Calculated properties

ordered LiTa0.5Nb0.5O3 (space group R3), Ti substitutional on Nb (TiNb), 1 in 4; GGA-PBEsol (remark: doubtful); total spin moment ms of the cell: 0.999 Bohr magnetons; highest spin moment of any atom: 0.102 Bohr magnetons
InTl (110) (space group Imma), 8.4 Å film; GGA-PBE; mean nearest-neighbour distance: 3.313 Å; vertical distance between the film's topmost and bottommost nuclei: 6.058 Å; minimum distance between any two atoms: 3.231 Å